First-principles data

r2SCAN+rVV10 run on Pt2Ag3 [R-3m] finished: average volume per atom = 16.0 A^3/atom
r2SCAN+rVV10 run on tetragonal PTiY [P4/nmm, No. 129] finished: average volume per atom = 18.8 A^3/atom